## Ca2Pt3Au3Al4 (Cmmm)
DFT (PBEsol) results
bulk modulus: 124 GPa

## RhB2 (Pmmn)
DFT (PBEsol) results
bulk modulus: 273 GPa

## LiCoBr4 (I-4)
r2SCAN meta-GGA results
bulk modulus: 8 GPa

## Be3CdSe2Te2 (Fmm2)
SG4 results
bulk modulus: 62 GPa

## hafnium germanate (HfGeO4) (I41/a)
PET-OMAD-S (machine-learned potential) results
bulk modulus: 228 GPa
measured: bulk modulus = 242 GPa

## Al3GaSnSb2Te (Cm)
PET-OMAD-S (machine-learned potential) results
bulk modulus: 46 GPa

## Be2CdZnSe2S2 (C2)
DFT (PBEsol) results
bulk modulus: 74 GPa

## SrAg2GeS4 (I222)
PET-OMat-S (machine-learned potential) results
bulk modulus: 39 GPa

## Bi2Sb2S3 (R-3m)
r2SCAN+D3(BJ) results
bulk modulus: 35 GPa

## CsLiSnBr4Cl2 (C2)
MACE-MPA-0+D3(BJ) (machine-learned potential) results
bulk modulus: 11 GPa

## VTi3C4 (I4/mmm)
HSE06 hybrid DFT results
bulk modulus: 294 GPa

## HfTaAl2 (Cmmm)
DFT (PBEsol) results
bulk modulus: 140 GPa

## La4CdNiO4 (Cmmm)
HSE06 hybrid DFT results
bulk modulus: 59 GPa

## InGa3As2Bi2 (Amm2)
DFT (PBEsol) results
bulk modulus: 49 GPa

## PbGe3 (C2/m)
DFT-LDA results
bulk modulus: 57 GPa

## MgPt2Ga (I4/mmm)
DFT (PBEsol) results
bulk modulus: 172 GPa

## Cu2Au7 (P-31m)
PET-OMat-S (machine-learned potential) results
bulk modulus: 134 GPa

## V2ZnN (P63/mmc)
DFT (PBEsol) results
bulk modulus: 184 GPa

## MgSiPAs (I212121)
DFT (PBEsol) results
bulk modulus: 68 GPa

## VAu3 (P4/mmm)
PET-MAD-S 1.6 (machine-learned potential) results
remark: not the ground state
bulk modulus: 135 GPa

## Li3Ag2AuAt6 (P31m)
PET-MAD-S 1.6 (machine-learned potential) results
bulk modulus: 19 GPa

## ZrCo3B (Pm-3m)
HSE06 hybrid DFT results
bulk modulus: 239 GPa

## Ba4SbCl5 (Immm)
MACE-MPA-0 (machine-learned potential) results
bulk modulus: 24 GPa

## InAl4As3Sb2 (Imm2)
PET-OMAD-S (machine-learned potential) results
bulk modulus: 56 GPa